[HSE] Si_C near the nitrided SiO₂/4H-SiC(112̄0) interface, 2.1 Å into the 4H-SiC from interface 2, at a site bonded to 4 Si (remark: one site in one model; this method missed its lab check): isotropic Si-29 hyperfine coupling of the atom with the most spin (charge state +1) = 1.9 MHz
[HSE] P on Si's site with added H near the interface of Si2N2O on Si(001), 3.5 Å into the Si from interface 1 (remark: one site in one model; this method missed its lab check): isotropic Si-29 hyperfine coupling of the atom with the most spin (charge state +1) = -490.7 MHz